Computed values

We ran MS0 on osmium oxide (Os$_{9}$O$_{10}$) [P-1] (in the unit cell of Fe$_{9}$O$_{10}$) and found that its calculated electronic band gap is 0.00 eV.
When Mg2InSbO6 [R3] (+2% uniaxial strain along [0001]) is calculated with HSE06, the V/N is 11.3 Å^3/atom.
We ran optB88-vdW on orthorhombic copper germanate [Pmma] ([001]–[100] shear strain: +3%) and found that its magnetic moment is 0.18 μB/atom.
We ran r2SCAN+rVV10 on IrSeBr [Pmmn] (under an applied pressure of 3 GPa) and found that its calculated electronic band gap is 0.00 eV.
When molybdenum chromium antimonide (MoCrSb$_{4}$) [Cm] is calculated with PBEsol+DMFT, the calculated electronic band gap is 0.00 eV.
We ran PBEsol on Sr3Al3Si2SbO14 [P321] (-0.75% biaxial strain in the (0001) plane) and found that its V/N is 12.6 Å^3/atom.
When Rb2NbBr2I4 [C2/m] is calculated with SevenNet-0 (machine-learned potential), the isotropic shear modulus μ (Hill approximation) is 2.73 GPa, the Hill-averaged Young's modulus is 7.34 GPa, the ν$_{H}$ is 0.341, the polycrystalline longitudinal elastic wave velocity v$_{l}$ is 1.672 km s⁻¹, the transverse elastic wave velocity in the polycrystal is 0.820 km s⁻¹ and the elastic Debye temperature θ$_{D}$ is 78.73 K.
We ran HSE06 on the Zr-Ru-Co compound Zr$_{2}$RuCo [R-3m] (remark: not the ground state) and found that its calculated electronic band gap is 0.00 eV.